According to r2SCAN+rVV10, Pm-3m CoGa(110) on I4/mmm WSi2(110) has a W_sep of 3.64 J m⁻², a smallest cross-interface atomic separation of 2.26 angstrom and a contact potential difference of 0.70 eV.
According to r2SCAN+rVV10 with HSE06 band edges, Cmc21 Ge2ON2(110) on Pnma LaRhO3(110) has a valence band offset of Ge2ON2 with respect to LaRhO3 of -0.65 eV and a conduction band offset of Ge2ON2 with respect to LaRhO3 of 1.66 eV.
According to r2SCAN+rVV10 with HSE06 band edges, orthorhombic CoGe2 (110)/cubic CdS (100) (remark: this method failed a lab check: a barrier's change between two metals on one substrate) has an n-type Schottky barrier of 0.55 eV and a p-type Schottky barrier of 1.56 eV.
According to r2SCAN with HSE06 band edges, an ErSi contact on AlGaN2 (0001) (remark: this method failed its lab check; 4f levels left out) has an n-type Schottky barrier of 0.86 eV and a p-type Schottky barrier of 3.33 eV.
According to r2SCAN with HSE06 band edges, a Ga contact on 6H-SiC (0001) (remark: this method failed its lab check) has an n-type Schottky barrier of 1.09 eV and a p-type Schottky barrier of 1.82 eV.
According to r2SCAN+rVV10 with HSE06 band edges, an orthorhombic LaYO3 (100)/tetragonal AlInAs2 (112) [zincblende (110)] heterostructure has a valence band offset of LaYO3 with respect to AlInAs2 of -2.50 eV and a conduction band offset of LaYO3 with respect to AlInAs2 of 2.46 eV.
At the r2SCAN+rVV10 level, Pm-3m LaSn3(110) on I-42d ZnSnP2(110) (remark: this method failed a lab check: work of separation) shows a W_sep of 1.30 J m⁻².
At the dielectric-dependent PBE0 level, a-ErO0.91N0.39 in contact with 1L-MoSe2 (remark: a learned potential made the glass; this method failed its lab check; 4f levels left out) shows a theoretical band gap of the dielectric of 3.453 eV.